Computed values

InGa3PAs3 (P1), (010) surface, 6.0 Å film by HSE06 → mean nearest-neighbour (NN) spacing 2.426 Å, film thickness (nucleus to nucleus) 4.740 Å, shortest nearest-neighbor distance 2.338 Å
NbW4(1 1 0) surface (C2/m), thickness t = 8.5 Å by r²SCAN → mean nearest-neighbour (NN) spacing 2.605 Å, film thickness (nucleus to nucleus) 7.275 Å, shortest nearest-neighbor distance 2.528 Å
MgYCu2(1 1 0) surface (Fm-3m), thickness t = 7.0 Å by r²SCAN → mean nearest-neighbour (NN) spacing 2.764 Å, film thickness (nucleus to nucleus) 4.804 Å, shortest nearest-neighbor distance 2.711 Å
Ti2Pd2Ag, (100) film, about 15 Å thick (on the ordered crystal's own axes), with Ni for the outermost Pd by GGA-PBEsol → mean nearest-neighbour (NN) spacing 2.603 Å, distance between the outermost atomic planes 13.17 Å, d_NN between a substituted site and the rest of the film 2.436 Å
ZrNiBi(1 1 0) surface (F-43m), thickness t = 4.4 Å by r²SCAN → mean nearest-neighbour (NN) spacing 2.551 Å, film thickness (nucleus to nucleus) 2.826 Å, shortest nearest-neighbor distance 2.459 Å
Ti2Se(1 0 0) surface (C2/m), thickness t = 13.7 Å by r²SCAN → mean nearest-neighbour (NN) spacing 2.599 Å, film thickness (nucleus to nucleus) 11.48 Å, shortest nearest-neighbor distance 2.542 Å
Ti3PdAl2, (100) slab, approximately 10 Å in thickness, {110}-oriented in the parent tetragonal frame, zinc in place of the outermost aluminum by GGA-PBEsol → mean nearest-neighbour (NN) spacing 2.654 Å, distance between the outermost atomic planes 7.649 Å, d_NN between a substituted site and the rest of the film 2.671 Å
RhPd4Zn5 (P4/mmm), (101) surface, 11.9 Å film by r²SCAN → mean nearest-neighbour (NN) spacing 2.557 Å, film thickness (nucleus to nucleus) 11.16 Å, shortest nearest-neighbor distance 2.472 Å
KMnSbI6(11-20) surface (P312), thickness t = 15.1 Å by HSE06 → mean nearest-neighbour (NN) spacing 2.893 Å, film thickness (nucleus to nucleus) 14.65 Å, shortest nearest-neighbor distance 2.646 Å
A-gadolinia(0001) surface, thickness t = 17.5 Å by GGA-PBEsol → mean nearest-neighbour (NN) spacing 2.300 Å, film thickness (nucleus to nucleus) 15.85 Å, shortest nearest-neighbor distance 2.229 Å
BaCa3Pd(10-10) surface (P63/mmc), thickness t = 7.0 Å by r²SCAN → mean nearest-neighbour (NN) spacing 3.084 Å, film thickness (nucleus to nucleus) 4.898 Å, shortest nearest-neighbor distance 2.809 Å
SrPd2P4(1 0 0) surface (I4/mmm), thickness t = 13.8 Å by r²SCAN → mean nearest-neighbour (NN) spacing 2.357 Å, film thickness (nucleus to nucleus) 13.55 Å, shortest nearest-neighbor distance 2.175 Å